CCSD(T)//PBE0-D3(BJ) predicts that the gas-phase reaction AlCl2(OtBu) → AlCl2 + OtBu (remark: not checked against measurements) has a bond dissociation enthalpy at 298 K of 487.6 kJ/mol.
r2SCAN predicts that a Ga atom (with a share of the trapped electrons; neighbours O at 1.93, 1.95, 2.05 and 2.12 Å; nearest metal Zn at 2.66 Å; 1.61 Å from the defect) at an O vacancy (charge 0; the missing O was bonded to 1 Ga and 2 Zn; nearest metals Ga at 1.6 Å, Zn at 1.7 Å, Zn at 1.7 Å, Zn at 3.0 Å and Zn at 3.2 Å) in amorphous oxide with a metal composition of In:Ga:Zn = 5:1:3 (remark: not checked against measurements; a learned potential made the glass; with the core hole its sign may differ) has an initial-state Ga 1s binding-energy shift (relative to its element's mean in the defect-free film) of 0.55 eV and an initial-state Ga 1s binding-energy shift (relative to the same atom without the defect) of 0.31 eV.
r²SCAN+rVV10 gives the reaction Hf* + 4 Cl* + 2 Hhfac(g) → Hf vacancy + HfCl2(hfac)2(g) + 2 HCl(g) at a top Hf atom (originally bonded to 4 O and 3 Cl) on surface-chlorinated monoclinic HfO₂(1̄11) (Cl coverage: 9.2 atoms/nm²) (lateral cell area of 1.31 nm²) (remark: this method missed its lab check on which materials etch; includes the strain of a crowded layer; may include a rearrangement of the surface) an overall reaction energy per atom removed of 0.66 eV.
r²SCAN+rVV10 gives the reaction Al-O + H2 → Al-H + H-O of one molecule with one Al-O bond in vitreous Al₂O₃ (in the absence of the molecule, at one typical unreacted 1.83 Å bond, where the Al to be attacked has 5 O ligands and the leaving O binds 3 Al at 98° and 107° to that bond) (remark: a learned potential made the glass) a Bader charge of the attacked Al of 2.50 e and a Bader charge of the leaving O of -1.67 e.